Calculated properties

* NbAu₄(101) surface (I4/mmm), 5.7 Å slab: HSE06 (remark: doubtful: it includes the strain energy of another functional's geometry) γ_surf 1.29 J m⁻²
* LaSb₂O₄I (P4/mmm): SevenNet-l3i5 (machine-learned potential) average volume per atom 19.1 Å³ per atom
* BaGeAs₂(110) surface (I4̄2d), 15.8 Å slab: PBEsol theoretical minimum direct band gap 0.810 eV
* In₄SeS₇ (Cm): LDA average volume per atom 21.9 Å³ per atom
* Cu₂HgSiS₄ (Pmn2₁), Ru_Si center, 1 out of 4: PBEsol substitutional energy 2.09 eV
* Sr₂Pd₂Ga(100) surface (Fdd2), 5.1 Å slab: HSE06 work function Φ 2.77 eV
* Sc₃Ru₂Pt(110) surface (P4/mmm), 9.1 Å slab: r2SCAN N(E) within ~0.2 eV of EF 0.748 states/eV per atom
* Mn₄GaAl(100) surface (Cmmm), 3.9 Å slab: r2SCAN ⟨dNN⟩ 2.469 angstrom, slab thickness between the outermost nuclei 3.338 angstrom, minimum interatomic distance 2.456 angstrom
* HfNi₄Al₃ (R3̄m), Ge_Al center (8-fold site), 1 out of 12: HSE06 N(E) within ~0.4 eV of EF 0.391 states/eV per atom
* Na₃CoO₂ (P4₂/mnm), Mg_Na center (11-fold site), 1 out of 24: HLE16 net μ_spin per cell 17 μ_B, largest local spin magnetic moment μ_spin 2.003 μ_B
* CsPdBr3 (C2/c), (110) surface, 19.0 Å film: LDA EA 4.36 eV
* MgCdZnO₃ (C2/m), Cd_Zn× center, pure-element reservoirs, 36-atom supercell: r2SCAN formation enthalpy 1.01 eV
* Y₂Fe₃Si(101̄0) surface (P6₃/mmc), 13.2 Å slab: r2SCAN theoretical E_gap 0.00 eV
* TiAu2 (I4/mmm), (101) surface, 6.3 Å film: vdW-DF2 (remark: doubtful: it includes the strain energy of another functional's geometry) γ_surf 1.38 J m⁻²
* SrZn₂InGa (I4mm): PBEsol (remark: without LO-TO splitting) highest Γ-point phonon frequency 184 cm-1
* Fe2Pd8Al (C2/m), (100) surface, 13.2 Å film: GAM magnetic moment per atom 0.76 μ_B/atom
* Ti2PtCu (P4/mmm), neutral Cu vacancy, 32-atom cell, from the pure elements: PBEsol formation enthalpy 1.87 eV
* AlSiO3, (10-10) film, about 8 Å thick (on the ordered crystal's own axes), with S for the outermost O: r2SCAN EA 2.50 eV
* Ti₂CoIn(100) surface (C2/m), 6.2 Å slab: HSEsol work function Φ 3.16 eV
* SrSnO₃ (R3̄c): DD-PBE0 theoretical largest spacing between adjacent energy levels near the Fermi level 4.242 eV, theoretical E_gap (HOMO-LUMO) 4.242 eV; vs observed: SrSnO3 (orthorhombic, Pnma): optical gap = 3.88 eV (powder, UV-Vis reflectance)
* ScAgGa, film, in (100) orientation,, thickness ≈ 9 Å, indexed as {11-20} in the underlying hexagonal cell, Au substituted for the outermost Ag: r2SCAN work function Φ 4.50 eV
* TaPtS₂Se₂, Cl_Se center (next to 2 Pt and 1 Ta) in a sheet, 25% Cl-doped: PBEsol thickness between the outermost atoms 3.485 angstrom, avg. dopant–NN distance (3 neighbors) 2.913 angstrom, areal strain based on area per atom 0.403 %
* MgZn₃C₄N₈ (R3̄m): PBEsol mean electronic dielectric constant ε∞ 4.600, n∞ (orientational average) 2.145
* CoPdNi₂(112̄0) surface (P3m1), 7.7 Å slab: r2SCAN work function Φ 4.43 eV